First-principles data

We ran HSEsol on Al8N4P2SbAs (Cm) and found that its computed band gap is 0.00 eV. We ran r2SCAN+rVV10 on YPt2Pb (P63/mmc) (remark: doubtful: it includes the strain energy of another functional's geometry) and found that its enthalpy of formation is -0.88 eV atom⁻¹.